Calculated properties

According to HSE06, Ag2CdSnSe3Te (space group Ama2, No. 40) has a density of states within about 0.4 eV of the Fermi level of 0.170 states/eV per atom.
At the PBEsol level, Ga3In2SbN3As3 (space group P31m) shows a density of states within about 0.4 eV of the Fermi level of 0.291 states/eV per atom.
At the optPBE-vdW level, FeCdIn5 (space group Ama2, No. 40) shows a density of states within about 0.4 eV of the Fermi level of 0.667 states/eV per atom, a spin polarisation near the Fermi level of -33.40 % and a largest spin moment on one atom of 2.445 μB.
According to r²SCAN, Fe2Pt5Zn (space group I4/mmm) (no spin) has a density of states within about 0.4 eV of the Fermi level of 1.210 states/eV per atom and an energy relative to the ferromagnetic start of 1478 meV per Fe atom.
According to PBEsol, Re3MoS4Te4 (space group R3m, No. 160) has a density of states within about 0.4 eV of the Fermi level of 0.302 states/eV per atom.
According to r²SCAN, MoCoGe (space group Pnma, No. 62) has a density of states within about 0.4 eV of the Fermi level of 0.834 states/eV per atom.
According to r2SCAN+rVV10, CuSn3O4 (space group P4mm, No. 99) has a density of states within about 0.4 eV of the Fermi level of 0.179 states/eV per atom.
According to r2SCAN+SOC, LaPdZn (space group Pnma, No. 62) (-2% uniaxial deformation along [001]) has a density of states within about 0.4 eV of the Fermi level of 0.646 states/eV per atom.